rhombohedral PuB2C in R-3m, +4.5% biaxial strain parallel to (10-10) by PET-OMat-S (machine-learned potential) -> V/N 12.0 Å³ per atom